formula, system, method, remark, isotropic ¹¹B hyperfine coupling constant [MHz], dipolar hyperfine coupling T of ¹¹B (A∥ = a_iso + 2T) [MHz]
hexagonal BN, "magnesium on the boron site, at the measured lattice, charge 0, spin 1/2, about C1 symmetry, nucleus: B with 3 N at 1.43 to 1.45 Å, 1.43 Å from the atom with the most spin", hybrid DFT (HSE06), in a test radical the isotropic part was over 25% off the all-electron value, -11.5, 5.08